Computed values

crystal; symmetry; case; method; remark; result
wurtzite-phase Al₀.₆₇Sc₀.₃₃N(0001) layer between two tantalum (111) contacts held at the same potential; -; 8 cation planes thick, ordered alloy with zigzag chains of the rarer cation, bcc Ta strained to fit the film, single domain, at the interface that the polarization points away from; r2SCAN+rVV10; "not checked against measurements; the electrode is strained by up to 5.3%; an electrode reconstructed; an interface reacted"; "number of contacts per unit area between film Sc and electrode Ta atoms 12.1 per nm²; shortest Sc(film)–Ta(electrode) distance 3.05 Å; mean separation of film Sc and electrode Ta atoms in contact across the interface 3.34 Å"
gas-phase reaction Si(NHiPr)(OMe)3 → SiH(OMe)3 + HN=CMe2; -; -; ωB97M(2)//PBE0-D3(BJ); not checked against measurements; reaction enthalpy at 298 K 154.2 kJ mol⁻¹
YAG (Y₃Al₅O₁₂); Ia3̄d; Cl interstitial (Clᵢ), with the pure elements as reservoirs; rev-vdW-DF2 with HSE06 band edges; "a lower state may be missing; the guest may have taken a host atom's site; not checked against measurements"; "formation energy ΔE_f with the Fermi level at the center of the bandgap 5.12 eV; q minimizing the formation energy E_f(q) at E_F = E_g/2 above the VBM -1 e"
amorphous Si₃N₄ with 4.3 NH₂ and 4.3 NH per 100 Å² of surface; -; "reaction RuO4 → RuO4* (in which the surface's Si-N bond parts) at a full inhibitor layer of trichloro(propyl)silane (bound by Si(nPr)Cl3 + H* → SiC3H7Cl2* + HCl; 2.6 per nm²), 1.16 nm² cell, gas at 10 Pa"; transition-state theory on rev-vdW-DF2//r2SCAN+rVV10; "not checked against measurements; from a constrained structure, not a true saddle; its edge-sharing tetrahedra may be unusually reactive; its electronic state is in doubt; one patch of a glass that a learned potential made; the final products' energy is unknown; the slab has a lower form; with estimated vibrations"; "log10(net TOF / s⁻¹) at 150 °C, without competing reactions -44.8; log10(net TOF / s⁻¹) at 250 °C, without competing reactions -36.1; log10(net TOF / s⁻¹) at 350 °C, without competing reactions -30.1"
gaseous Ru(O2CH); -; name: (formato)ruthenium; r2SCAN-D4//ωB97X-D3(BJ); the doublet is spin-contaminated, so the true gap may differ much; electronic spin-state splitting E_doublet − E_quartet 0.46 eV
gallium zinc oxide (amorphous, 1 Ga per 2 Zn); -; "Ga atom (with a share of the trapped electrons; neighbours O at 1.91, 1.98, 2.05 and 2.27 Å; nearest metal Ga at 2.56 Å; 1.57 Å from the defect) at an O vacancy (charge 0; the missing O was bonded to 2 Ga and 1 Zn; nearest metals Ga at 1.6 Å, Ga at 1.6 Å, Zn at 2.9 Å, Zn at 3.4 Å and Zn at 3.4 Å)"; r²SCAN; "such values missed their lab check; a learned potential made the glass; includes a lasting rearrangement of the glass"; "quadrupole interaction constant C_Q of the ⁷¹Ga nucleus -21.2 MHz; EFG asymmetry parameter η 0.76"
2H-MoS₂; P6₃/mmc; Bi at the Mo position (Bi(Mo)), in the growth that favours it most, with chemical potentials relative to the elements of -1.13 eV for Bi and -2.97 eV for Mo; r2SCAN+rVV10 with HSE06 band edges; "not converged with the cell's size; not checked against measurements"; energy of formation for net charge +1 with the electron chemical potential at the VBM 4.95 eV
amorphous Ga2O3; -; "Ga atom (neighbours O at 1.84, 1.91, 1.97 and 2.01 Å; H at 1.71 Å; nearest metal Ga at 2.85 Å; 1.71 Å from the defect) at an O vacancy holding two H (charge +2; as one H on metal and a hydroxyl; the missing O was bonded to 3 Ga; nearest metals Ga at 1.8 Å, Ga at 1.9 Å, Ga at 2.4 Å, Ga at 3.1 Å and Ga at 3.5 Å)"; LAK on r2SCAN geometries; "such values missed their lab check; a learned potential made the glass; the sign means little, as η is near 1"; "quadrupole interaction constant C_Q of the ⁷¹Ga nucleus 14.1 MHz; EFG asymmetry parameter η 1"
bare Cu(111); -; "reaction Hf(NMe2)4 → C8H23HfN4* + H* (by C-H scission; Hf(NMe2)4 = tetrakis(dimethylamido)hafnium) at a full inhibitor layer of butanethiol (bound by BuSH → C4H9S* + ½ H2; 6.1 per nm²), less one molecule per cell,, 1.48 nm² cell"; r2SCAN+rVV10; -; "net Bader charge of the reacting Cu atom at the TS 0.21 e; net Bader charge of the reacting C atom at the TS 0.52 e; net Bader charge of the reacting H atom at the TS -0.26 e"
gas-phase dissociative electron attachment e⁻ + MoCpCl(CO)2 → MoCpCl(CO)⁻ + CO; -; -; PBE0-D3(BJ)//ωB97X-D3(BJ); "not checked against measurements; a ground state's spin is unsure"; reaction threshold energy from thermochemistry at 0 K 0.14 eV
formation of surface-bound cyclopentadiene (C5H6) and H from adsorbed cyclo[CH₂CH₂CHCHCH] on the Al termination of Al₃Ti(110); -; -; RPBE//rev-vdW-DF2; -; intrinsic activation energy of the surface step, from the adsorbed reactant 1.15 eV
the reaction cyclo[CH(SiI2)CHCHCHCH]* → cyclo[CH(SiI)CHCHCHCH]* + I* on Co/Si-terminated CoSi(100); -; -; harmonic transition-state theory on rev-vdW-DF2; "this method missed its lab check on barriers; a bond is so stretched that an adsorbate may be little more than its pieces"; "log10(k_f/s⁻¹) at 200 °C 8.1; log10(k_f/s⁻¹) at 300 °C 8.8; log10(k_f/s⁻¹) at 400 °C 9.3"
[Co(C₂H₆O₇P₂)(H₂O)₄] in aqueous solution; -; "octahedral, quartet, ligand bound by 2 phosphoryl O, protonated at alcohol O and phosphoryl O ×2; ligand, in any protonation state: 1-hydroxyethane-1,1-diphosphonate"; B3LYP-D4/C-PCM with no outer waters; -; "shortest bond length from Co to the ligand's phosphoryl O 2.094 Å; longest bond length from Co to the ligand's phosphoryl O 2.115 Å; r_min(Co–O_water) 2.126 Å; maximum Co–O distance to coordinated water 2.148 Å"
O vacancy with added 2 F near the interface of Al2O3 on GaN(0001); -; 0.8 Å into the amorphous Al2O3 from interface 1, the Ga face, (0001), of GaN against Al2O3; HSE; "one site in one model; not checked against measurements"; "E_b relative to 2 free F atoms (positive if bound), at fixed charge q = 0 10.33 eV; binding energy (positive if bound) relative to 2 free F atoms (Fermi level at the CBM of GaN) 10.33 eV"
amorphous HfO2 with 6.7 OH per nm²; -; FC6H4NH2 adsorbed, 1.19 nm² cell; transition-state theory on optB88-vdW//r2SCAN+rVV10; "not checked against measurements; one patch of a glass that a learned potential made"; "E_a(molecular desorption, 250 °C) in the Arrhenius rate law 1.31 eV; base-10 logarithm of the rate constant for desorption of the intact molecule in s⁻¹ at 150 °C 2.8; base-10 logarithm of the rate constant for desorption of the intact molecule in s⁻¹ at 250 °C 5.8; base-10 logarithm of the rate constant for desorption of the intact molecule in s⁻¹ at 350 °C 7.8; base-10 logarithm of the rate constant for desorption of the intact molecule in s⁻¹ at 450 °C 9.2"
SnCl4 adsorbed on bare C54-TiSi2(001); -; coverage 0.64 per nm², intact; r2SCAN+rVV10; "partly dissociated, with a bond stretched by over 18%; the thin slab distorts; the surface is metastable, as it has a lower form; at best metastable, as a reacted form is lower in r2SCAN+rVV10"; "Q_Bader(adsorbate), net -1.36 e; work function change upon adsorption 1.05 eV"
single Cs atom on unsupported monolayer hexagonal BN with a six-atom ring hole passivated by 6 H, one per rim atom; -; where it lands; r2SCAN+rVV10; -; "Bader charge on the Cs atom 0.24 e; Hirshfeld atomic spin moment, Cs 0.69 μB; total magnetic moment 1 μB; shortest cesium–nitrogen distance 3.44 Å"
adsorbed SiCl₂I₂ on the Ni-terminated (100) surface of δ-Ni₂Si (axis convention b < a < c); -; -; detailed balance with unit sticking on rev-vdW-DF2; "this method missed its lab check on binding energies; some starts fell apart, so it may be short-lived"; "log10 of the desorption rate constant in s⁻¹ at 200 °C 0.2; log10 of the desorption rate constant in s⁻¹ at 300 °C 3.1; log10 of the desorption rate constant in s⁻¹ at 400 °C 5.2"
the reaction Mo(PhEt)2* → Mo(cyclo[C(CHCH3)CHCHCHCHCH])(PhEt)* + H* on Mo(110) precovered with 4.6 H per nm²; -; 1.75 nm² cell, PhEt: ethylbenzene; r2SCAN+rVV10//rev-vdW-DF2; "the same calculation in rev-vdW-DF2 missed its lab check on clean surfaces' barriers; any barrier to entering the layer is left out"; transition-state energy referenced to the vapour-phase reactant -2.02 eV
orthorhombic Ta₃N₅; -; Cr at the Ta position (Cr(Ta)), on the 8f site with 6 N neighbours at a mean 2.09 Å; HSE; -; "nearest-neighbour distance d_NN of Cr (neighbour: N), charge -2 2.03 Å; off-center displacement of Cr (charge state -2) 0.08 Å"
peroxide center from intrinsic hole trapping (q = +2) in amorphous indium-gallium-zinc oxide with a metal atom ratio of 5:1:3; -; on atoms within a few Å of an O site at the top of the valence band, originally bonded to Zn at 1.89 Å, In at 2.07 Å, In at 2.24 Å, In at 2.24 Å, Fermi level at the conduction band minimum, against the perfect film; DD-PBE0; "a learned potential made the glass; not checked against measurements, and a related check on crystals missed; one site in one model"; formation energy in charge state +2 3.19 eV
the reaction RuO2* → RuO* + O* on Ru(0001) precovered with 3.9 CO per nm²; -; 1.02 nm² cell; rev-vdW-DF2; this method missed its lab check on clean surfaces' barriers; "intrinsic activation energy of the surface step, from the adsorbed reactant 0.50 eV; reverse activation energy relative to the separately adsorbed products 1.07 eV"
a-InGaZnO₄ cooled at a rate of 270 × 10¹² K/s; -; "In atom (bonded to 5 O and 1 H; to 5 O without the defect; 1.87 Å from the defect) at interstitial H (charge -1; as H on metal; nearest metals Zn at 1.7 Å, In at 1.9 Å, Zn at 2.6 Å, Ga at 2.8 Å and Ga at 3.0 Å)"; HSE06 on r2SCAN geometries; "such values missed their lab check, which had only other elements; a learned potential made the glass; usually not the lowest form at this charge"; ¹¹⁵In nuclear quadrupole coupling constant (C_Q) 214 MHz
CuCl₂ (bulk); C2/m; etch reaction CuCl2(s) + 2 Hacac(g) → Cu(acac)2(g) + 2 HCl(g); r2SCAN+rVV10; -; ΔE_overall per atom removed 1.55 eV
3C-SiC (F-43m) with N on 3.12% of the C sites (1.5×10²¹ cm⁻³); -; periodic array of neutral dopants, at the undoped r2SCAN lattice, no spin-orbit coupling; HSE06 on r2SCAN geometries; not checked against measurements; impurity scattering potential for electrons (rms matrix element times cell volume) at q = 1.44 Å⁻¹ and 0.00 eV from the conduction band edge 52 eV Å³
(101) surface of α-cristobalite SiO₂ with a single-silanol density of 4.9 nm⁻²; -; "O atom (in H3O3Si; bonded to 2 O) of the adsorbed product of the step O-SiH3* + O3 → O-SiH2(OOOH)* (earlier: SiH3(NiPr2) binds at O-H and loses NiPr2 as HNiPr2), coverage 0.61 per nm²"; r2SCAN ΔSCF on r2SCAN+rVV10 geometries; "its lab check passed, but had no case like this; the product may have lower forms"; initial-state contribution to the substrate-referenced oxygen 1s binding-energy shift 3.21 eV
product complex of the gas-phase ligand exchange Al(N(CH3)2)3 + BH3 → AlH(N(CH3)2)2 + BH2N(CH3)2; -; singlet; ωB97X-D3(BJ); -; "entropy with respect to the infinitely separated reactants (298 K, 1 bar) -181.5 J/(mol K); r_N–B (extra reactant–reactant bond) 1.61 Å; MBO of the extra N–B bond between the two reactants 0.72; Hirshfeld charge of the first reactant fragment 0.34 e"
bare W(110) slab; -; "reaction Hf(OtBu)4 → C16H35HfO4* + H* (by C-H scission; Hf(OtBu)4 = tetrakis(tert-butoxo)hafnium) at a full inhibitor layer of 3-hexyne (bound by hexyne → C6H9* + ½ H2; 3.4 per nm²), 1.48 nm² cell"; rev-vdW-DF2//r2SCAN+rVV10; not checked against measurements; "ΔE_TS (vs. separated reactants) 2.21 eV; activation barrier from the adsorbed state 2.93 eV; ΔE‡ shift of the TS level by the inhibitor (inhibited − uninhibited, best site on each) 4.44 eV; ΔE_r for forming the adsorbed products from the non-interacting reactants 1.70 eV"
cubic In₂O₃; -; N-Zr pair (N(O)–Zr(In)), charge 0, on the In site with 6 O at 2.13 to 2.23 Å; r²SCAN; -; "QTAIM charge of a single O atom 3.2 Å away from the defect centre -1.29 e; QTAIM charge of a single O atom 3.4 Å away from the defect centre -1.29 e; QTAIM charge of a single In atom 3.5 Å away from the defect centre 1.93 e; mean QTAIM charge q(O) of 2 atoms 3.6 Å from the centre of the defect -1.29 e; QTAIM charge of a single In atom 3.9 Å away from the defect centre 1.93 e; QTAIM charge of a single O atom 4.4 Å away from the defect centre -1.29 e"
ferroelectric LiNbO₃; -; C interstitial (Cᵢ); DD-RSH-CAM; "a lower state may be missing; this method missed its lab check"; "ε(3+/0) − E_v 4.84 eV; E_c − ε(3+/0) 1.45 eV"
shorted metal-ferroelectric-metal structure of Pca2_1 Hf₀.₅Zr₀.₅O₂(001) with Mo(110) as top and bottom electrodes; -; 8 cation planes thick, ordered alloy, bcc Mo strained to fit the film, abrupt single-domain model, polarization counted from cubic fluorite, with 1/2 H added for each outermost cation at its top interface, polarized toward the top interface, planes counted from the interface that the polarization points away from; r2SCAN+rVV10; not checked against measurements; "layer-resolved density of states at E_F for cation layer 7 0.0066 per eV per cation; layer-resolved density of states at E_F for cation layer 8 0.15 per eV per cation"
surface-bound SiBr₃CH₃ on silicon-terminated Mo₃Si(110); -; -; optB88-vdW//rev-vdW-DF2; "the same calculation in rev-vdW-DF2 missed its lab check on binding energies; an adsorbed state has a lower form, perhaps behind a barrier"; "harmonic-oscillator adsorption free energy at 10 Pa, 200 °C 0.57 eV; harmonic-oscillator adsorption free energy at 10 Pa, 300 °C 0.82 eV; harmonic-oscillator adsorption free energy at 10 Pa, 400 °C 1.08 eV"